formula	symmetry	functional	remark	mixing enthalpy with respect to P4mm Ca2InGaN2 and P4mm Ca2InGaP2 [meV/atom]
Ga2In2Ca4P3N	I4mm	HSE06 hybrid DFT	doubtful: it includes the strain energy of another functional's geometry	46.60